Computed values

Formula & Case & Method & Remark & Result \\
\hline
nitrogen interstitial in the subsurface region of PtSi(011) (Si-terminated) & b<a<c axes, N at 1.3 atoms per nm², lowest-energy site in the 2.37–4.73 Å depth range & rev-vdW-DF2 & this method missed its lab check on pure metals; reference state: metastable, as a structure with a displaced host atom lies lower & energy relative to N on the surface 0.17 eV \\
Cl on S's site beside Cl on S's site across the layer in free-standing monolayer 2H-WS2 & - & DFT-HSE06 & such sites, shapes and spins missed their lab check & net spin moment (charge +2) 0.0 μB; net spin moment (charge +1) 1 μB; net spin moment (charge 0) 0.0 μB; net spin moment (charge -1) 1 μB \\
the reaction H2* → 2 H* on Ru/Si-terminated CsCl-type RuSi(110) precovered with 6.2 P per nm² & 0.97 nm² cell & RPBE//rev-vdW-DF2 & not checked against measurements & reaction energy (each species adsorbed separately) 0.11 eV \\
amorphous In-Zn oxide (In:Zn = 1:2) & O atom (bonded to 1 In and 3 Zn; 3.41 Å from the defect) at an O vacancy (charge +2; the missing O was bonded to 2 In and 2 Zn; nearest metals Zn at 2.2 Å, In at 2.5 Å, In at 2.6 Å, Zn at 2.7 Å and Zn at 3.1 Å) & DFT-r2SCAN & not checked against measurements; a learned potential made the glass; without the cell's charged background, about 0.2 eV higher per unit of positive charge; with the core hole its sign may differ & initial-state O 1s binding-energy shift (relative to its element's mean in the defect-free film) 0.17 eV; initial-state O 1s binding-energy shift (relative to the same atom without the defect) 0.24 eV \\